ordered Cd0.5Zn0.5S0.5Se0.5(1 0 0) surface (Pmn21, #31), 8.1 Å thick layer / HSE06 hybrid DFT / surface energy γ 0.3 J/m2
CdAs2(0 0 1) surface (P21/c, #14), 8.2 Å thick layer / DFT (PBEsol) / surface energy γ 0.4 J/m2
Ba3Sc2Bi4 (C2/m), (010) surface, 7.4 Å film / r2SCAN meta-GGA / surface energy γ 0.7 J/m2
IrRh2Pt(11-20) surface (R-3m, #166), 6.8 Å thick layer / MS0 (remark: doubtful: it includes the strain energy of another functional's geometry) / surface energy γ 2.8 J/m2
Pb2PdCl6(0 0 1) surface (P21/c, #14), 12.1 Å thick layer / rev-vdW-DF2 (remark: doubtful: it includes the strain energy of another functional's geometry) / surface energy γ 0.3 J/m2
AuCuIn(0 0 1) surface (I4/mmm, #139), 20.4 Å thick layer / DFT (PBEsol) / surface energy γ 0.8 J/m2
HfNiSi2(1 0 0) surface (P4/nmm, #129), 7.3 Å thick layer / r2SCAN meta-GGA / surface energy γ 2.0 J/m2
epsilon-Ti2N(0 0 1) surface, 7.5 Å thick layer / BLYP (remark: doubtful: it includes the strain energy of another functional's geometry) / surface energy γ 2.4 J/m2
BaAgF6(11-20) surface (R-3m, #166), 3.8 Å thick layer / DFT (PBEsol) / surface energy γ 0.2 J/m2
Al2SiS (I-42d), (110) surface, 3.9 Å film / r2SCAN meta-GGA / surface energy γ 0.6 J/m2
La2PtAl (R3m), (11-20) surface, 6.8 Å film / optPBE-vdW (remark: doubtful: it includes the strain energy of another functional's geometry) / surface energy γ 1.1 J/m2
NbVB(1 0 0) surface (I4/mmm, #139), 8.2 Å thick layer / MACE-MPA-0 (machine-learned potential) / surface energy γ 2.8 J/m2
MnCoPt2Ni2(0 0 1) surface (P2/m, #10), 19.0 Å thick layer / HSE06 hybrid DFT (remark: doubtful: it includes the strain energy of another functional's geometry) / surface energy γ 1.3 J/m2
CoPTe(0 1 0) surface (P21/c, #14), 11.5 Å thick layer / r²SCAN+rVV10 / surface energy γ 1.3 J/m2
Ca3TaN3(0 0 1) surface (Cmcm, #63), 12.7 Å thick layer / BLYP (remark: doubtful: it includes the strain energy of another functional's geometry) / surface energy γ 0.7 J/m2
SrMg2Bi2(1 0 0) surface (C2/m, #12), 9.8 Å thick layer / DFT-LDA (remark: doubtful: it includes the strain energy of another functional's geometry) / surface energy γ 0.7 J/m2
ordered Mg0.2Zn0.8Rh(1 1 0) surface (P4/mmm, #123), 8.5 Å thick layer / HSE06 hybrid DFT (remark: doubtful: it includes the strain energy of another functional's geometry) / surface energy γ 1.8 J/m2
LiInSe2(11-20) surface (R-3m, #166), 11.7 Å thick layer / optB88-vdW (remark: doubtful: it includes the strain energy of another functional's geometry) / surface energy γ 0.6 J/m2
YFe4As2(1 0 0) surface (P42/mnm, #136), 10.7 Å thick layer / MS-PBEl (remark: doubtful: it includes the strain energy of another functional's geometry) / surface energy γ 1.4 J/m2
KLaS2 (R-3m), (11-20) surface, 4.2 Å film / r2SCAN meta-GGA / surface energy γ 0.6 J/m2
Sc2V2O7(0 1 0) surface (C2/m, #12), 13.3 Å thick layer / DFT (PBEsol) / surface energy γ 1.3 J/m2
Mn3Fe2Co(0 1 0) surface (Cmm2, #35), 3.9 Å thick layer / MEAM (force field) / surface energy γ 1.9 J/m2
MgPdGa(1 0 0) surface (I4mm, #107), 4.9 Å thick layer / rMS-RPBEl (remark: doubtful: it includes the strain energy of another functional's geometry) / surface energy γ 1.4 J/m2
CaYPt2(1 1 0) surface (P4/mmm, #123), 7.3 Å thick layer / PET-OMat-S (machine-learned potential) / surface energy γ 0.9 J/m2